Simulation summary

| crystal | symmetry | case | method | ionization potential [eV] |
|---|---|---|---|---|
| theta-alumina | - | (100)-oriented surface, thickness t = 5.8 Å | rev-vdW-DF2 | 7.12 |
| anatase HfO2 | I41/amd | (001) surface, 7.9 Å film | GGA-PBE | 5.90 |
| AlB2P3 | P3m1 | (11-20) surface, 8.5 Å film | MS2 | 5.45 |
| CdPdO2 (cadmium palladium oxide) | Pmna, orthorhombic | (110)-oriented surface, thickness t = 5.3 Å | HSEsol | 6.22 |